Calculated properties

| formula | system | method | remark | result |
|---|---|---|---|---|
| one N atom replacing one O atom in a-InGaZnO₄ at a reduced density of 5.24 g/cm³ | first shell of the O site before the defect is introduced: Ga at 1.91 Å, Zn at 1.95 Å, In at 2.17 Å | HSE06 (relaxed in HSE06) | a learned potential made the glass; not checked against measurements, and a related check on crystals missed; the RPA puts such levels lower in energy; one site in one model | transition level below conduction band (+1/-1) 1.49 eV |
| H_i in a-In-Ga-Zn-O (In:Ga:Zn = 2:1:2) | structure 5, 161 atoms per cell | DD-PBE0 | a learned potential made the glass; not checked against measurements | transition level below conduction band (+1/-1, between each charge's most stable site, counting only the hydride at -1) -0.60 eV; transition level below conduction band (+1/-1, between each charge's most stable site) -0.54 eV |
| two H at a single O vacancy site in amorphous In Ga Zn oxide with In, Ga and Zn in the atomic ratio 4:1:1 | average over sites | HSE06 | a learned potential made the glass; not checked against measurements; the RPA puts such levels lower in energy | transition level below conduction band (+2/0) -0.92 eV; transition level below conduction band (+2/0, after any downhill hop at each charge) -0.88 eV |
| O_i in a-In-Ga-Zn-O (In:Ga:Zn = 10:1:1) | local structure when q = 0: peroxide unit, one O bound to Zn/In at 2.00/2.14 Å, the other to In/In at 2.17/2.41 Å | HSE06 | a learned potential made the glass; not checked against measurements, and a related check on crystals missed; the RPA puts such levels lower in energy; one site in one model | transition level below conduction band (0/-2) 0.58 eV |
| V_O containing one H in amorphous In_2Ga_1Zn_1O_x | average over sites | HISS | a learned potential made the glass; not checked against measurements; some of its traps are shallow in r2SCAN, and may ionise in a larger cell | transition level below conduction band (+1/-1) -0.57 eV; transition level below conduction band (+1/-1, after any downhill hop at each charge) -0.65 eV |
| amorphous gallium zinc oxide (2:1 Ga:Zn) with one O replaced by N | at an O site with original Ga–O bond lengths of 1.87, 1.90 and 1.94 Å | HSE06 (relaxed in HSE06) | a learned potential made the glass; not checked against measurements, and a related check on crystals missed; one site in one model | transition level below conduction band (+1/0) 2.04 eV; transition level below conduction band (0/-1) 1.56 eV; transition level above valence band (+1/-1) 1.51 eV; transition level above valence band (+1/0) 1.27 eV; transition level above valence band (0/-1) 1.74 eV |
| hydrogen interstitial in a-Ga₂O₃ | structure 8, 180 atoms per cell | HISS | a learned potential made the glass; not checked against measurements | transition level below conduction band (+1/-1, between each charge's most stable site, counting only the hydride at -1) 0.23 eV; transition level below conduction band (+1/-1, between each charge's most stable site) 0.23 eV |
| interstitial O in amorphous In-Zn oxide (In:Zn = 1:3) | at a site where it rests at charge 0 as a peroxide ion, with O bonded to Zn at 2.06 Å, Zn at 2.06 Å, In at 2.40 Å, and O bonded to Zn at 1.96 Å, Zn at 2.16 Å, Zn at 2.24 Å | HSE06 | a learned potential made the glass; not checked against measurements, and a related check on crystals missed; the RPA puts such levels lower in energy; one site in one model; includes a lasting rearrangement of the glass | transition level below conduction band (0/-2) 0.66 eV |